## SrAl2TiO6 (space group R32), on the lattice of SrAl2ZrO6
DFT (PBEsol) results
calculated E_gap: 1.9 eV

## YGa3N4 (space group Pm-3m)
hybrid DFT (HSE06) results
calculated E_gap: 0.3 eV